Computed values

Formula	measured	Theory	Lattice constant a [Å]
vacancy-ordered double perovskite K2OsBr6	a = 10.32 Å (K2PtCl6 type (J1_1))	DFT (r2SCAN)	10.35